DFT results

r2SCAN+U+rVV10 run on I6TiZr in No. 12 finished: main component Vzz of the EFG tensor at Zr = -3.00 ×10²¹ V/m², (Vxx − Vyy)/Vzz at the Zr site = 0.10, magnitude of CQ(Zr) = 12.8 MHz, highest ν_NQR(Zr) = 3.82 MHz, main component Vzz of the EFG tensor at Ti = 5.35 ×10²¹ V/m², (Vxx − Vyy)/Vzz at the Ti site = 0.61